* α-Al2O3 (R-3c), F on O's site next to Hf on Al's site, charge +1, spin 1/2, about C1 symmetry, nucleus: O with 4 Al at 1.88 to 2.04 Å, 3.03 Å from the atom with the most spin: DD-PBE0 on HSE06 geometries isotropic ¹⁷O HFCC -30.5 MHz, ¹⁷O anisotropic HFCC A_aniso (A∥ = A_iso + 2A_aniso) -2.87 MHz, nuclear quadrupole coupling constant of ¹⁷O 2.45 MHz, site spin magnetisation (Voronoi-cell integration) 0.026 electrons
* monoclinic ZrO2, complex formed by a titanium atom occupying a zirconium lattice site and interstitial oxygen (Ti_Zr–O_i), charge +1, spin 1/2, about C1 symmetry, nucleus: O with 3 Zr at 2.05 to 2.15 Å and 1 O at 2.36 Å, 2.36 Å from the atom with the most spin: r2SCAN on HSE06 geometries (remark: in a test radical the isotropic part was over 25% off the all-electron value) isotropic ¹⁷O HFCC -22.8 MHz, ¹⁷O anisotropic HFCC A_aniso (A∥ = A_iso + 2A_aniso) -15.3 MHz
* monoclinic HfO2 (P21/c), Tc on Hf's site, charge -2, spin 1/2, about C1 symmetry, nucleus: O with 2 Hf at 1.98 to 2.08 Å and 1 Tc at 2.08 Å, 2.08 Å from the atom with the most spin: HSE06 hybrid DFT isotropic ¹⁷O HFCC 2.42 MHz, ¹⁷O anisotropic HFCC A_aniso (A∥ = A_iso + 2A_aniso) -2.80 MHz, nuclear quadrupole coupling constant of ¹⁷O -1.59 MHz, quadrupole asymmetry parameter 0.58, site spin magnetisation (Voronoi-cell integration) 0.024 electrons, local p-channel spin population (PAW-sphere projection) 0.005 electrons
* alpha-quartz SiO2 (P3221), B on Si's site next to Zr on Si's site, charge 0, spin 1/2, about C1 symmetry, nucleus: O with 1 B at 1.49 Å and 1 Si at 1.64 Å, 2.09 Å from the atom with the most spin: DD-PBE0 on HSE06 geometries isotropic ¹⁷O HFCC -43.9 MHz, ¹⁷O anisotropic HFCC A_aniso (A∥ = A_iso + 2A_aniso) -60.6 MHz, nuclear quadrupole coupling constant of ¹⁷O 7.57 MHz, site spin magnetisation (Voronoi-cell integration) 0.349 electrons
* HfZrO4 (Pc, monoclinic), manganese atom occupying a hafnium lattice site (Mn_Hf), polar orthorhombic phase, Hf and Zr in alternate (001) planes, charge +1, spin 2, about C1 symmetry, nucleus: O with 1 Mn at 1.87 Å and 2 Zr at 2.07 to 2.22 Å, 1.87 Å from the atom with the most spin: DD-PBE0 on HSE06 geometries (remark: a state with opposed spins is lower; the ground state is unsure) isotropic ¹⁷O HFCC -0.98 MHz, ¹⁷O anisotropic HFCC A_aniso (A∥ = A_iso + 2A_aniso) 3.09 MHz, nuclear quadrupole coupling constant of ¹⁷O -4.82 MHz, site spin magnetisation (Voronoi-cell integration) 0.016 electrons
* zircon-type HfSiO4, complex formed by a silicon antisite on the hafnium site and a hydrogen interstitial (Si_Hf–H_i), charge +2, spin 1/2, about C1 symmetry, nucleus: O with 1 Si at 1.61 Å and 2 Hf at 2.11 to 2.26 Å, 2.61 Å from the atom with the most spin: HSE06 hybrid DFT isotropic ¹⁷O HFCC -2.68 MHz, ¹⁷O anisotropic HFCC A_aniso (A∥ = A_iso + 2A_aniso) -7.82 MHz, nuclear quadrupole coupling constant of ¹⁷O -2.28 MHz, quadrupole asymmetry parameter 0.77, site spin magnetisation (Voronoi-cell integration) 0.042 electrons, s-orbital spin population in the atom's PAW sphere 0.001 electrons
* monoclinic Ga2O3, complex formed by a hafnium atom occupying a gallium lattice site and a lithium atom occupying a gallium lattice site (Hf_Ga–Li_Ga), charge +1, spin 1, on the Ga site with 4 O at a mean 1.84 Å and the Ga site with 6 O at a mean 2.00 Å, about C1 symmetry, nucleus: O with 3 Ga at 1.86 to 2.00 Å, 4.95 Å from the atom with the most spin: r2SCAN on HSE06 geometries (remark: in a test radical the isotropic part was over 25% off the all-electron value) isotropic ¹⁷O HFCC -18.1 MHz, ¹⁷O anisotropic HFCC A_aniso (A∥ = A_iso + 2A_aniso) -13.0 MHz
* MgO (Fm-3m), Sc on Mg's site next to a vacancy of Mg, charge +2, spin 3/2, about C2v symmetry, nucleus: O with 5 Mg at 2.13 to 2.23 Å, with the most spin, mean of 2 alike: PBEsol on HSE06 geometries isotropic ¹⁷O HFCC -7.72 MHz, ¹⁷O anisotropic HFCC A_aniso (A∥ = A_iso + 2A_aniso) -21.5 MHz, nuclear quadrupole coupling constant of ¹⁷O -7.37 MHz, site spin magnetisation (Voronoi-cell integration) 0.487 electrons
* rutile TiO2 (P4_2/mnm, tetragonal), complex formed by an aluminum atom occupying a titanium lattice site and a magnesium atom occupying a titanium lattice site (Al_Ti–Mg_Ti), charge 0, spin 1/2, about C1 symmetry, nucleus: O with 1 Ti at 1.80 Å, 1 Al at 1.85 Å and 1 Mg at 2.04 Å, 2.5 Å from the atom with the most spin: DD-PBE0 on HSE06 geometries (remark: a lower, rearranged state exists) isotropic ¹⁷O HFCC 1.03 MHz, ¹⁷O anisotropic HFCC A_aniso (A∥ = A_iso + 2A_aniso) -6.32 MHz, nuclear quadrupole coupling constant of ¹⁷O 1.60 MHz, site spin magnetisation (Voronoi-cell integration) 0.039 electrons